{"compound": "Ge3Si3N8", "space_group": "P-6, #174", "method": "DFT (PBE)", "me* [m0]": 0.36}
{"compound": "AlBN2", "space_group": "P3m1, #156", "system": "external pressure of 16 GPa", "method": "DFT (PBEsol)", "(V − V0)/V0 [%]": -5.561}